Simulation summary

Within DFT-r2SCAN, Zn$_3$Au$_2$Rh (space group P4/mmm) is found to have a lattice constant a of 3.030 Å and a lattice constant c of 9.719 Å.
the Al$_2$IrLa (001) surface (space group Cmcm) (14.6-Å-thick slab) was studied in DFT-PBEsol, where its surface energy equals 1.48 J/m2.
Within DFT-HSE06, Ag substituting for Nb (site 2 of 2) in NbPt3 (space group P21/m) (1 in 8) is found to have a density of states within about 0.4 eV of the Fermi level of 0.408 states/eV per atom.
Within TM, PbSrBaGe (space group C2) is found to have a density of states within about 0.4 eV of the Fermi level of 0.466 states/eV per atom.
Within DFT-HSE06, the (001) surface of Pd6Cu2Ge (space group C2/m) (15.4 Å film) is found to have a work function of 4.45 eV.
Within DFT-HSE06, the NiZr$_2$S$_4$ (010) surface (space group Cm) (3.6-Å-thick slab) is found to have a computed smallest direct gap of 1.638 eV.
Within DFT-PBEsol, V substituting for Zr in Zr2Si (space group I4/mcm) (1 in 16) is found to have a substitution energy of 1.13 eV.
Sc$_4$SbTe$_4$ (space group C2/m) was studied in DFT-r2SCAN, where its density of states within about 0.4 eV of the Fermi level equals 0.376 states/eV per atom.